First-principles data

Compound; System; Method; Remark; Standard-state reduction potential referenced to SHE [V]
aqueous half-reaction [SnF3(OH)(H2O)2] + 2 e⁻ ⇌ [SnF3(OH)]²⁻ + 2 H2O; -; PBE0-D3(BJ)/SMD//B3LYP-D4 with no outer waters and a literature proton hydration energy; "the same calculation in ωB97M-V/SMD missed its lab check; the method's mean absolute error on like measurements is 0.38 V"; -0.30
aqueous half-reaction [VO2Cl(H2O)3] + e⁻ ⇌ [VOCl(OH)2(H2O)]⁻ + H2O; -; PBE0-D3(BJ)/SMD//B3LYP-D4 with 12 explicit outer waters; the method's mean absolute error on like measurements is 0.19 V; 0.94
aqueous half-reaction [Ru(NH3)2(H2O)4]³⁺ + e⁻ ⇌ [Ru(NH3)2(H2O)4]²⁺; -; PBE0-D3(BJ)/SMD//B3LYP-D4 with no outer waters and a literature proton hydration energy; "the same calculation in ωB97M-V/SMD missed its lab check; the method's mean absolute error on like measurements is 0.38 V"; 0.50
aqueous half-reaction [Ti(OH)(H2O)5]³⁺ + H⁺ + e⁻ ⇌ [Ti(H2O)6]³⁺; -; LC-ωPBE-D3(BJ)/SMD//B3LYP-D4 with no outer waters; "the same calculation in ωB97M-V/SMD missed its lab check; the method's mean absolute error on like measurements is 0.44 V"; 1.11
aqueous half-reaction [Ti(OH)(H2O)5]³⁺ + e⁻ ⇌ [Ti(OH)(H2O)5]²⁺; -; ωB97M-V/SMD//B3LYP-D4 with 12 explicit outer waters; the method's mean absolute error on like measurements is 0.19 V; 0.47
aqueous half-reaction [TiO(H2O)5]²⁺ + e⁻ ⇌ [Ti(OH)2(H2O)4]⁺; -; ωB97M-V/SMD//B3LYP-D4 with 12 explicit outer waters; the method's mean absolute error on like measurements is 0.19 V; 0.09
aqueous half-reaction [Ru(C2H8N2)(H2O)4]³⁺ + e⁻ ⇌ [Ru(C2H8N2)(H2O)4]²⁺; ligand, in any protonation state: ethylenediamine; PBE0-D3(BJ)/SMD//B3LYP-D4 with no outer waters and a literature proton hydration energy; "the same calculation in ωB97M-V/SMD missed its lab check; the method's mean absolute error on like measurements is 0.38 V"; 0.44
aqueous half-reaction [Co(OH)4(H2O)2]⁻ + e⁻ ⇌ [Co(OH)4]²⁻ + 2 H2O; -; ωB97M-V/SMD//B3LYP-D4 with no outer waters and a literature proton hydration energy; "this method missed its lab check; the method's mean absolute error on like measurements is 0.49 V"; 0.80